Calculated properties

formula & system & functional & remark & result \\
\hline
one N atom replacing one O atom in amorphous In-Ga-Zn oxide (In:Ga:Zn atomic ratio 1:4:1) & mean over sites, E$_F$ = E$_c$, versus ½N$_2$ and ½O$_2$ & HISS & a learned potential made the glass; not checked against measurements, and a related check on crystals missed; a single hole may be bound too weakly & E$_f$ (q = 0) 4.73 eV \\
interstitial C near SiO$_2$ on the (0001) and (000-1) faces of 4H-SiC & 0.6 Å into the amorphous SiO2 from interface 2, the C face, (000-1), of 4H-SiC against SiO2, bonded to 1 C + 2 O at charge +2, bonded to 1 C + 1 H + 1 O + 1 Si at charge -2, Fermi level at the VBM of 4H-SiC, against graphite & r²SCAN & one site in one model; includes a wider rearrangement of the stack; the defect moves or rebonds away from this site; not checked against measurements & E$_f$ (q = -2) 8.19 eV \\
CH3C(C)CH3 adsorbed on Mo(110) & - & optB88-vdW//rev-vdW-DF2 & the same calculation in rev-vdW-DF2 missed its lab check & formation energy relative to CH$_4$(g) and H$_2$(g) 2.27 eV \\
self-trapped holes (a peroxide at charge +2) in amorphous In-Ga-Zn oxide (In:Ga:Zn = 2:3:1) & on atoms within a few Å of an O site at the top of the valence band, originally bonded to Ga at 1.90 Å, Zn at 1.96 Å, In at 2.09 Å, Fermi level at the conduction band minimum, against the perfect film & HSE & a learned potential made the glass; not checked against measurements, and a related check on crystals missed; one site in one model & E$_f$ (q = +2) 3.66 eV \\
TaH2(NH3)Cp2 adsorbed on N-terminated ε-TaN(10-11) & - & RPBE//rev-vdW-DF2 & the same calculation in rev-vdW-DF2 missed its lab check & formation energy ΔE$_f$ with respect to solid tantalum and gaseous CH$_4$, NH$_3$ and H$_2$ 10.80 eV \\
Al(CH$_3$)$_3$Br/Al$_3$Ta(110) (Al-terminated) & - & rev-vdW-DF2 & this method missed its lab check & formation energy ΔE$_f$ with respect to solid aluminum and gaseous HBr, CH$_4$ and H$_2$ -0.45 eV \\
SiH adsorbed on Si-terminated Mo5Si3(110) & - & optB88-vdW//rev-vdW-DF2 & the same calculation in rev-vdW-DF2 missed its lab check & formation energy relative to SiH$_4$(g) and H$_2$(g) -0.45 eV \\
CCCCC/CoSi$_2$(111) (Si-terminated) & - & optB88-vdW//rev-vdW-DF2 & the same calculation in rev-vdW-DF2 missed its lab check; the surface itself rearranges & formation energy relative to CH$_4$(g) and H$_2$(g) 9.63 eV \\
Cl_O defect in a-In-Zn-O (In/Zn = 1/2) & O site originally coordinated by Zn (1.88 Å) and two In (2.03, 2.05 Å), E$_F$ at the CBM, referenced to ½Cl$_2$ and ½O$_2$ & r²SCAN & a learned potential made the glass; not checked against measurements; one site in one model; the ion has left its site, so it's more like an interstitial near a neutral vacancy; in a larger cell the conduction band may take its electrons; includes a lasting rearrangement of the glass & E$_f$ (q = -1) 2.59 eV \\
amorphous InGaZnO$_4$ (quenching rate = 3 K/ps) with one O atom replaced by F & O site coordinated by one Ga (1.85 Å), two Zn (1.97, 2.14 Å) and one In (2.21 Å) in the pristine host, Fermi level at CBM, relative to ½F$_2$ and ½O$_2$ & HSE & a learned potential made the glass; not checked against measurements; one site in one model; includes a lasting rearrangement of the glass & E$_f$ (q = -1) 1.04 eV \\
one added water molecule (whole or as two hydroxyls) in amorphous In-Ga-Zn oxide (In:Ga:Zn = 1:3:2) & at a site beside a void where it rests at charge 0 as two hydroxyls, with O bonded to Ga at 1.81 Å, Zn at 1.97 Å, and O bonded to Ga at 1.91 Å, Ga at 2.05 Å, Zn at 2.24 Å, Fermi level at the conduction band minimum, against water vapour & HISS & a learned potential made the glass; not checked against measurements, and a related check on crystals missed; without dispersion; one site in one model & E$_f$ (q = 0) -0.71 eV \\
adsorbed CN on Ru(0001) with preadsorbed O at 9.8 atoms/nm² & surface cell area 1.02 nm² & RPBE//rev-vdW-DF2 & the same calculation in rev-vdW-DF2 missed its lab check on clean surfaces & E$_{form}$ (ref. CH$_4$(g), NH$_3$(g), H$_2$(g)) 3.52 eV; adsorption energy difference from the bare surface (positive if weaker) 1.22 eV \\